Task: estimate the DFT (r2SCAN) result for CaSnF4 [P4/mmm].
Answer: energy above hull (E_hull) 88 meV per atom, cohesive energy 4.72 eV per atom, D_calc 4.36 g/cc and E_form (SOC) -3.236 eV per atom

Task: estimate the DFT (r2SCAN) result for AcPdPt2Ga2 [P-3m1].
Answer: unscreened free-carrier plasma energy ħω_p 4.80 eV, smallest eigenvalue of the unscreened plasma frequency tensor 2.87 eV, lowest plasmon energy 12.87 eV, plasmonic quality factor −ε_1/ε_2 at 633 nm 0.29, solar absorptance of an opaque sample 36 % and T_vis of a 10 nm film 28 %

Q: What does DFT (r2SCAN) give for PrOs2B2 [Fddd]?
A: The reflectance at 450 nm is 43 %, the reflectance at 550 nm is 52 %, the reflectance at 633 nm is 54 % and the reflectance at 650 nm is 54 %.

Task: estimate the r2SCAN+rVV10 shifted to the HSE06 gap result for C4H2OS4 [P21/c].
Answer: photon energy at which the direct absorption coefficient reaches 1 μm⁻¹ 3.40 eV, calculated energy difference ΔE (absorption onset minus band gap) 0.06 eV, photon energy at which the direct absorption coefficient reaches 10 μm⁻¹ 3.53 eV, absorption coefficient at 589 nm from direct transitions 0.00 per μm and limiting efficiency of a 0.5-micrometre-thick solar cell based on the direct absorption spectrum 1.7 %

Q: What does DFT (r2SCAN) give for Mn6AlGe [Pm-3] (remark: metallic, and in good metals electrons carry most of the heat)?
A: The K/G is 1.17, the compressional wave velocity is 5.03 km/s, the sound velocity v_T (shear mode) is 3.18 km/s, the mean sound speed is 3.50 km/s, the T_Debye is 430 K and the theoretical minimum κ_L is 1.1 W/mK.

Q: What does DFT (r2SCAN) give for the 121Sb Mössbauer resonance in V3Sb2S6 [P63/mcm]?
A: The δ(Sb) relative to InSb is -5.14 mm/s, the e²qQ for Sb is -12.50 mm/s, the principal EFG component V_zz at the Sb site is 28.5 ×10²¹ V/m² and the Sb quadrupolar asymmetry parameter η_Q is 0.02.

Task: estimate the hybrid DFT (HSE06) result for Ba3Ta4MoO15 [P4/mbm].
Answer: max abs(m) in Mo atomic spheres 1.07 Bohr magnetons

Task: estimate the r2SCAN shifted to the HSE06 gap result for Na4CeNp3S8 [R-3m].
Answer: calculated energy difference ΔE (absorption onset minus band gap) 0.18 eV, photon energy at which the direct absorption coefficient reaches 10 μm⁻¹ 2.02 eV, absorption coefficient at 589 nm from direct transitions 12 per μm and limiting efficiency of a 0.5-micrometre-thick solar cell based on the direct absorption spectrum 27.3 %

Task: estimate the r2SCAN+rVV10 result for Rb5PtAs2 [P63/mmc].
Answer: calculated electronic band gap 0.00 eV

Task: estimate the r2SCAN+rVV10 result for Ba3AgNbS6 [R-3c].
Answer: K_0 54 GPa

Q: What does r2SCAN+U give for CoCr2TiO6 [R3]?
A: The onset of opposite-spin states below the top of the valence band is 0.54 eV and the onset of opposite-spin states above the bottom of the conduction band is 0.03 eV.

Q: What does DFT (r2SCAN) give for PrRu2B2 [Fddd]?
A: The DOS at the Fermi level is 0.41 per eV per atom.